Relaxed structures from a DFT study of CH2CHCHC adsorbed on Ir(100)

They can include metastable forms and reference structures, such as a clean host or a free molecule. Learned potentials proposed many of the starting structures, and made any amorphous part.

A slab (C4H4Ir80), relaxed in rev-vdW-DF2 with the first 48 atoms held:
88
Lattice="10.9144 0 0 0 10.9144 0 0 0 25" pbc="T T F"
Ir 0 0 6
Ir 2.729 0 6
Ir 5.457 0 6
Ir 8.186 0 6
Ir 0 2.729 6
Ir 2.729 2.729 6
Ir 5.457 2.729 6
Ir 8.186 2.729 6
Ir 0 5.457 6
Ir 2.729 5.457 6
Ir 5.457 5.457 6
Ir 8.186 5.457 6
Ir 0 8.186 6
Ir 2.729 8.186 6
Ir 5.457 8.186 6
Ir 8.186 8.186 6
Ir 1.364 1.364 7.929
Ir 4.093 1.364 7.929
Ir 6.822 1.364 7.929
Ir 9.55 1.364 7.929
Ir 1.364 4.093 7.929
Ir 4.093 4.093 7.929
Ir 6.822 4.093 7.929
Ir 9.55 4.093 7.929
Ir 1.364 6.822 7.929
Ir 4.093 6.822 7.929
Ir 6.822 6.822 7.929
Ir 9.55 6.822 7.929
Ir 1.364 9.55 7.929
Ir 4.093 9.55 7.929
Ir 6.822 9.55 7.929
Ir 9.55 9.55 7.929
Ir 0 0 9.859
Ir 2.729 0 9.859
Ir 5.457 0 9.859
Ir 8.186 0 9.859
Ir 0 2.729 9.859
Ir 2.729 2.729 9.859
Ir 5.457 2.729 9.859
Ir 8.186 2.729 9.859
Ir 0 5.457 9.859
Ir 2.729 5.457 9.859
Ir 5.457 5.457 9.859
Ir 8.186 5.457 9.859
Ir 0 8.186 9.859
Ir 2.729 8.186 9.859
Ir 5.457 8.186 9.859
Ir 8.186 8.186 9.859
Ir 1.36 1.362 11.821
Ir 4.087 1.363 11.827
Ir 6.816 1.366 11.818
Ir 9.538 1.355 11.807
Ir 1.369 4.1 11.783
Ir 4.104 4.079 11.818
Ir 6.825 4.086 11.819
Ir 9.548 4.076 11.815
Ir 1.363 6.844 11.806
Ir 4.11 6.841 11.807
Ir 6.834 6.821 11.813
Ir 9.559 6.808 11.828
Ir 1.374 9.552 11.846
Ir 4.084 9.557 11.845
Ir 6.817 9.554 11.812
Ir 9.553 9.55 11.816
Ir 5.458 0.005 13.643
Ir 10.902 0.008 13.64
Ir 5.451 2.727 13.645
Ir 8.182 2.721 13.64
Ir 2.786 5.502 13.619
Ir 5.484 5.462 13.625
Ir 8.186 5.453 13.641
Ir 5.475 8.189 13.643
Ir 8.181 8.187 13.637
Ir 10.889 8.194 13.633
Ir 8.18 10.912 13.639
Ir 2.728 0.025 13.658
Ir 10.893 2.718 13.723
Ir 2.685 2.79 13.741
Ir 0.027 5.473 13.709
Ir 2.708 8.162 13.722
C 1.243 3.845 14.793
C 1.108 5.046 15.597
C 2.367 5.873 15.665
C 2.332 7.357 15.736
H 1.36 7.777 16.039
H 3.188 5.395 16.22
H 3.156 7.787 16.321
H 0.344 5.109 16.387

A slab (C4H4Ir80), relaxed in rev-vdW-DF2 with the first 48 atoms held:
88
Lattice="10.9144 0 0 0 10.9144 0 0 0 25" pbc="T T F"
Ir 0 0 6
Ir 2.729 0 6
Ir 5.457 0 6
Ir 8.186 0 6
Ir 0 2.729 6
Ir 2.729 2.729 6
Ir 5.457 2.729 6
Ir 8.186 2.729 6
Ir 0 5.457 6
Ir 2.729 5.457 6
Ir 5.457 5.457 6
Ir 8.186 5.457 6
Ir 0 8.186 6
Ir 2.729 8.186 6
Ir 5.457 8.186 6
Ir 8.186 8.186 6
Ir 1.364 1.364 7.929
Ir 4.093 1.364 7.929
Ir 6.822 1.364 7.929
Ir 9.55 1.364 7.929
Ir 1.364 4.093 7.929
Ir 4.093 4.093 7.929
Ir 6.822 4.093 7.929
Ir 9.55 4.093 7.929
Ir 1.364 6.822 7.929
Ir 4.093 6.822 7.929
Ir 6.822 6.822 7.929
Ir 9.55 6.822 7.929
Ir 1.364 9.55 7.929
Ir 4.093 9.55 7.929
Ir 6.822 9.55 7.929
Ir 9.55 9.55 7.929
Ir 0 0 9.859
Ir 2.729 0 9.859
Ir 5.457 0 9.859
Ir 8.186 0 9.859
Ir 0 2.729 9.859
Ir 2.729 2.729 9.859
Ir 5.457 2.729 9.859
Ir 8.186 2.729 9.859
Ir 0 5.457 9.859
Ir 2.729 5.457 9.859
Ir 5.457 5.457 9.859
Ir 8.186 5.457 9.859
Ir 0 8.186 9.859
Ir 2.729 8.186 9.859
Ir 5.457 8.186 9.859
Ir 8.186 8.186 9.859
Ir 1.361 1.358 11.817
Ir 4.089 1.358 11.807
Ir 6.826 1.372 11.814
Ir 9.548 1.366 11.816
Ir 1.362 4.085 11.805
Ir 4.09 4.092 11.807
Ir 6.842 4.109 11.836
Ir 9.548 4.095 11.817
Ir 1.364 6.822 11.81
Ir 4.092 6.819 11.821
Ir 6.807 6.823 11.818
Ir 9.535 6.823 11.774
Ir 1.364 9.545 11.827
Ir 4.107 9.532 11.836
Ir 6.825 9.556 11.815
Ir 9.556 9.555 11.815
Ir 0.002 0.006 13.642
Ir 2.73 0.003 13.64
Ir 5.458 0.021 13.636
Ir 8.186 0.008 13.631
Ir 0.003 2.728 13.635
Ir 2.726 2.725 13.635
Ir 5.451 2.721 13.633
Ir 8.191 2.719 13.646
Ir 2.713 5.447 13.629
Ir 5.414 5.421 13.624
Ir 2.718 8.181 13.643
Ir 0.003 5.469 13.668
Ir 5.425 8.2 13.697
Ir 8.212 8.208 13.728
Ir 10.903 8.176 13.7
Ir 8.123 5.409 13.857
C 9.609 6.847 14.702
H 5.899 7.816 15.523
C 7.067 7.767 15.455
C 8.919 6.133 15.759
C 7.504 6.373 15.795
H 7.368 8.53 16.193
H 9.416 5.415 16.415
H 6.881 5.751 16.446

A slab (C4H4Ir80), relaxed in rev-vdW-DF2 with the first 48 atoms held:
88
Lattice="10.9144 0 0 0 10.9144 0 0 0 25" pbc="T T F"
Ir 0 0 6
Ir 2.729 0 6
Ir 5.457 0 6
Ir 8.186 0 6
Ir 0 2.729 6
Ir 2.729 2.729 6
Ir 5.457 2.729 6
Ir 8.186 2.729 6
Ir 0 5.457 6
Ir 2.729 5.457 6
Ir 5.457 5.457 6
Ir 8.186 5.457 6
Ir 0 8.186 6
Ir 2.729 8.186 6
Ir 5.457 8.186 6
Ir 8.186 8.186 6
Ir 1.364 1.364 7.929
Ir 4.093 1.364 7.929
Ir 6.822 1.364 7.929
Ir 9.55 1.364 7.929
Ir 1.364 4.093 7.929
Ir 4.093 4.093 7.929
Ir 6.822 4.093 7.929
Ir 9.55 4.093 7.929
Ir 1.364 6.822 7.929
Ir 4.093 6.822 7.929
Ir 6.822 6.822 7.929
Ir 9.55 6.822 7.929
Ir 1.364 9.55 7.929
Ir 4.093 9.55 7.929
Ir 6.822 9.55 7.929
Ir 9.55 9.55 7.929
Ir 0 0 9.859
Ir 2.729 0 9.859
Ir 5.457 0 9.859
Ir 8.186 0 9.859
Ir 0 2.729 9.859
Ir 2.729 2.729 9.859
Ir 5.457 2.729 9.859
Ir 8.186 2.729 9.859
Ir 0 5.457 9.859
Ir 2.729 5.457 9.859
Ir 5.457 5.457 9.859
Ir 8.186 5.457 9.859
Ir 0 8.186 9.859
Ir 2.729 8.186 9.859
Ir 5.457 8.186 9.859
Ir 8.186 8.186 9.859
Ir 6.812 1.348 11.805
Ir 1.365 1.369 11.817
Ir 4.102 1.358 11.844
Ir 9.547 1.379 11.821
Ir 1.373 4.091 11.812
Ir 4.101 4.08 11.821
Ir 6.825 4.095 11.809
Ir 9.572 4.115 11.788
Ir 1.36 6.818 11.808
Ir 4.089 6.805 11.807
Ir 6.822 6.815 11.816
Ir 9.552 6.828 11.811
Ir 4.091 9.549 11.817
Ir 6.812 9.547 11.834
Ir 1.35 9.55 11.808
Ir 9.53 9.568 11.835
Ir 10.909 0.005 13.637
Ir 0.009 2.743 13.634
Ir 2.742 2.732 13.643
Ir 2.732 5.45 13.636
Ir 5.457 5.441 13.637
Ir 0.008 5.462 13.633
Ir 8.198 5.466 13.63
Ir 5.442 8.132 13.627
Ir 2.717 8.172 13.631
Ir 8.184 8.181 13.638
Ir 10.911 8.189 13.636
Ir 2.671 10.904 13.628
Ir 8.158 0.005 13.721
Ir 8.235 2.787 13.701
Ir 5.519 2.663 13.758
Ir 5.317 10.783 13.832
C 6.995 1.831 14.861
C 7.276 0.663 15.657
C 4.804 0.124 15.941
C 6.169 10.637 15.885
H 4.551 1.168 16.134
H 6.445 9.631 16.213
H 4.079 10.305 16.299
H 8.124 0.681 16.354

A slab (C4H4Ir80), relaxed in rev-vdW-DF2 with the first 48 atoms held:
88
Lattice="10.9144 0 0 0 10.9144 0 0 0 25" pbc="T T F"
Ir 0 0 6
Ir 2.729 0 6
Ir 5.457 0 6
Ir 8.186 0 6
Ir 0 2.729 6
Ir 2.729 2.729 6
Ir 5.457 2.729 6
Ir 8.186 2.729 6
Ir 0 5.457 6
Ir 2.729 5.457 6
Ir 5.457 5.457 6
Ir 8.186 5.457 6
Ir 0 8.186 6
Ir 2.729 8.186 6
Ir 5.457 8.186 6
Ir 8.186 8.186 6
Ir 1.364 1.364 7.929
Ir 4.093 1.364 7.929
Ir 6.822 1.364 7.929
Ir 9.55 1.364 7.929
Ir 1.364 4.093 7.929
Ir 4.093 4.093 7.929
Ir 6.822 4.093 7.929
Ir 9.55 4.093 7.929
Ir 1.364 6.822 7.929
Ir 4.093 6.822 7.929
Ir 6.822 6.822 7.929
Ir 9.55 6.822 7.929
Ir 1.364 9.55 7.929
Ir 4.093 9.55 7.929
Ir 6.822 9.55 7.929
Ir 9.55 9.55 7.929
Ir 0 0 9.859
Ir 2.729 0 9.859
Ir 5.457 0 9.859
Ir 8.186 0 9.859
Ir 0 2.729 9.859
Ir 2.729 2.729 9.859
Ir 5.457 2.729 9.859
Ir 8.186 2.729 9.859
Ir 0 5.457 9.859
Ir 2.729 5.457 9.859
Ir 5.457 5.457 9.859
Ir 8.186 5.457 9.859
Ir 0 8.186 9.859
Ir 2.729 8.186 9.859
Ir 5.457 8.186 9.859
Ir 8.186 8.186 9.859
Ir 1.385 1.374 11.835
Ir 4.097 1.359 11.822
Ir 6.818 1.36 11.82
Ir 9.557 1.356 11.803
Ir 1.364 4.095 11.832
Ir 4.091 4.093 11.837
Ir 6.823 4.085 11.819
Ir 9.555 4.091 11.807
Ir 1.363 6.828 11.804
Ir 4.084 6.807 11.844
Ir 6.813 6.819 11.818
Ir 9.553 6.829 11.802
Ir 4.092 9.539 11.816
Ir 6.822 9.547 11.811
Ir 1.366 9.556 11.816
Ir 9.556 9.551 11.81
Ir 10.911 -0.001 13.639
Ir 8.203 2.722 13.631
Ir 10.885 2.721 13.637
Ir 8.205 5.46 13.621
Ir 10.887 5.47 13.631
Ir 2.723 8.185 13.639
Ir 5.466 8.196 13.643
Ir 8.188 8.186 13.631
Ir 10.909 8.189 13.635
Ir 2.737 10.89 13.642
Ir 5.465 10.894 13.642
Ir 8.189 10.913 13.633
Ir 5.486 2.727 13.696
Ir 5.502 5.45 13.698
Ir 2.719 2.63 13.776
Ir 2.703 5.544 13.774
C 2.858 4.181 15.05
C 5.115 3.409 15.721
C 5.613 4.817 15.735
C 3.635 3.249 15.759
H 6.654 4.885 16.075
H 4.97 5.527 16.277
H 5.651 2.698 16.367
H 3.199 2.613 16.536

A slab (C4H4Ir80), relaxed in rev-vdW-DF2 with the first 48 atoms held:
88
Lattice="10.9144 0 0 0 10.9144 0 0 0 25" pbc="T T F"
Ir 0 0 6
Ir 2.729 0 6
Ir 5.457 0 6
Ir 8.186 0 6
Ir 0 2.729 6
Ir 2.729 2.729 6
Ir 5.457 2.729 6
Ir 8.186 2.729 6
Ir 0 5.457 6
Ir 2.729 5.457 6
Ir 5.457 5.457 6
Ir 8.186 5.457 6
Ir 0 8.186 6
Ir 2.729 8.186 6
Ir 5.457 8.186 6
Ir 8.186 8.186 6
Ir 1.364 1.364 7.929
Ir 4.093 1.364 7.929
Ir 6.822 1.364 7.929
Ir 9.55 1.364 7.929
Ir 1.364 4.093 7.929
Ir 4.093 4.093 7.929
Ir 6.822 4.093 7.929
Ir 9.55 4.093 7.929
Ir 1.364 6.822 7.929
Ir 4.093 6.822 7.929
Ir 6.822 6.822 7.929
Ir 9.55 6.822 7.929
Ir 1.364 9.55 7.929
Ir 4.093 9.55 7.929
Ir 6.822 9.55 7.929
Ir 9.55 9.55 7.929
Ir 0 0 9.859
Ir 2.729 0 9.859
Ir 5.457 0 9.859
Ir 8.186 0 9.859
Ir 0 2.729 9.859
Ir 2.729 2.729 9.859
Ir 5.457 2.729 9.859
Ir 8.186 2.729 9.859
Ir 0 5.457 9.859
Ir 2.729 5.457 9.859
Ir 5.457 5.457 9.859
Ir 8.186 5.457 9.859
Ir 0 8.186 9.859
Ir 2.729 8.186 9.859
Ir 5.457 8.186 9.859
Ir 8.186 8.186 9.859
Ir 1.365 1.364 11.828
Ir 4.089 1.362 11.831
Ir 6.822 1.369 11.813
Ir 9.548 1.362 11.821
Ir 1.367 4.095 11.821
Ir 4.092 4.095 11.824
Ir 6.818 4.095 11.82
Ir 9.545 4.098 11.809
Ir 1.36 6.821 11.813
Ir 4.094 6.824 11.811
Ir 6.828 6.815 11.809
Ir 9.547 6.825 11.82
Ir 6.819 9.549 11.811
Ir 1.366 9.554 11.83
Ir 4.083 9.56 11.779
Ir 9.548 9.551 11.824
Ir 8.171 0.001 13.634
Ir 10.9 0 13.632
Ir 2.729 2.743 13.632
Ir 5.462 2.727 13.637
Ir 8.185 2.731 13.638
Ir 10.906 2.737 13.636
Ir 2.727 5.472 13.634
Ir 5.458 5.466 13.636
Ir 8.185 5.458 13.638
Ir 10.912 5.458 13.638
Ir 0.001 8.181 13.636
Ir 8.177 8.185 13.636
Ir 2.745 8.193 13.687
Ir 5.44 8.203 13.678
Ir 5.449 10.898 13.687
Ir 2.725 0.003 13.797
C 4.134 9.508 14.732
C 2.339 0.38 15.857
H 1.261 0.22 16.059
H 2.512 1.456 16.062
C 4.058 9.572 16.188
C 3.18 10.442 16.728
H 4.7 8.924 16.789
H 3.072 10.538 17.814
